Simulation summary

## zinc-blende GeSi (F-43m), Ca on Si's site
r2SCAN with HSE06 band edges results
highest stable defect charge state: 1 e
lowest charge state that is stable: -2 e

## B1 MgO, Nb_Mg defect
r2SCAN with HSE06 band edges results
remark: a further charge may be stable
highest stable defect charge state: 3 e
lowest charge state that is stable: 0.00 e

## wurtzite CdS (P63mc), Fe on Cd's site
r2SCAN+rVV10 with HSE06 band edges results
remark: this method missed its lab check
highest stable defect charge state: 1 e
lowest charge state that is stable: 0.00 e

## cristobalite-like GeSe₂ (I-42d), Bᵢ defect
r2SCAN+rVV10 with HSE06 band edges results
remark: a lower state may be missing; the guest may have taken a host atom's site
highest stable defect charge state: 2 e

## 4H-SiC, Rh_C defect, site 2a, first coordination shell 4 × Si, average site–Si distance 1.89 Å
DD-RSH-CAM results
highest stable defect charge state: 1 e
lowest charge state that is stable: -1 e

## rhombohedral GaInZnO₄ (R3m), Na_In defect
hybrid DFT (HSE06) results
remark: a further charge may be stable
highest stable defect charge state: 0.00 e
lowest charge state that is stable: -2 e

## HfO2 (Pca21), Sr on Hf's site
DD-RSH-CAM results
remark: a further charge may be stable
highest stable defect charge state: 2 e
lowest charge state that is stable: -2 e

## tetragonal ordered Ge₀.₂₅Si₀.₇₅ (P-4m2), Feᵢ defect, alloy with ordered site occupancies
DD-RSH-CAM results
remark: a lower state may be missing; a charge may not be stable; a further charge may be stable; this method missed its lab check
highest stable defect charge state: 2 e

## fluorite CeO₂, Znᵢ defect
hybrid DFT (HSE06) results
remark: a lower state may be missing; a further charge may be stable; this method missed its lab check
highest stable defect charge state: 2 e
lowest charge state that is stable: 0.00 e

## β-Si₃N₄, Mgᵢ defect
r2SCAN with HSE06 band edges results
remark: a lower state may be missing; a further charge may be stable
highest stable defect charge state: 2 e
lowest charge state that is stable: 0.00 e

## cubic BAs (F-43m), Sb_B defect
r2SCAN with HSE06 band edges results
remark: a further charge may be stable
highest stable defect charge state: 2 e
lowest charge state that is stable: 0.00 e

## tetragonal TiPbO₃ (P4mm), As_Ti defect
r2SCAN with HSE06 band edges results
remark: this method missed its lab check
highest stable defect charge state: 1 e
lowest charge state that is stable: -1 e

## rutile (TiO₂), Cu_Ti defect
hybrid DFT (HSE06) results
remark: a further charge may be stable; this method missed its lab check
highest stable defect charge state: 0.00 e
lowest charge state that is stable: -3 e

## alpha-GaN, vanadium incorporated on the Ga sublattice
r2SCAN with HSE06 band edges results
remark: a further charge may be stable; this method missed its lab check
highest stable defect charge state: 2 e
lowest charge state that is stable: 0.00 e

## zircon-type ZrSiO₄, Zn_Zr defect
r2SCAN with HSE06 band edges results
remark: a further charge may be stable
highest stable defect charge state: 0.00 e
lowest charge state that is stable: -2 e

## zinc blende InP, Co_In defect
hybrid DFT (HSE06) results
remark: this method missed its lab check
highest stable defect charge state: 0.00 e
lowest charge state that is stable: -1 e

## alpha-GeTe, K_Ge defect
DD-RSH-CAM results
remark: this method missed its lab check
highest stable defect charge state: 0.00 e
lowest charge state that is stable: -1 e

## monoclinic As₂Se₃ (P2₁/c), Mg_As defect, Wyckoff position 4e, coordinated by 3 Se at 2.42 Å on average
DD-RSH-CAM results
remark: a charge may not be stable; this method missed its lab check
highest stable defect charge state: 3 e

## 2H-WS₂ (P6₃/mmc), Alᵢ defect
r2SCAN+rVV10 with HSE06 band edges results
remark: a lower state may be missing; a further charge may be stable; a charge may not be stable
highest stable defect charge state: 3 e

## 3R-MoS₂, Sb_S defect, site 3a, first coordination shell 3 × Mo, average site–Mo distance 2.40 Å
r2SCAN+rVV10 with HSE06 band edges results
remark: this method missed its lab check
highest stable defect charge state: 0.00 e
lowest charge state that is stable: -1 e

## cubic CaF₂, Niᵢ defect
hybrid DFT (HSE06) results
remark: a lower state may be missing; a further charge may be stable; the carriers may be the host's own; a charge may not be stable; this method missed its lab check
highest stable defect charge state: 3 e

## wurtzite AlN (P6₃mc), Au_Al defect
r2SCAN with HSE06 band edges results
highest stable defect charge state: 2 e
lowest charge state that is stable: -2 e

## wurtzite ZnO (P6₃mc), Feᵢ defect
r2SCAN with HSE06 band edges results
remark: a lower state may be missing; a further charge may be stable
highest stable defect charge state: 3 e
lowest charge state that is stable: 0.00 e

## sinoite (Si₂ON₂), B_O defect
DD-RSH-CAM results
remark: a further charge may be stable
highest stable defect charge state: 3 e
lowest charge state that is stable: -2 e